Calculated properties

Ir₄CuB₃ (space group No. 140) was studied in DFT-PBEsol, where its enthalpy of formation equals 0.0 eV atom⁻¹.
Ba₄Sc₂Si₂O₁₁ (space group No. 166) was studied in DFT-HSE06, where its enthalpy of formation equals -3.2 eV atom⁻¹.